DFT results

Calculations on O at the bcc Mo Σ17 (530)[001] symmetric tilt grain boundary (one solute per 0.87 nm² of boundary area) with r²SCAN (remark: this method missed its lab check) yield a segregation energy at the most stable site, relative to an interstitial site in bulk Mo (negative = favorable segregation) of -2.30 eV.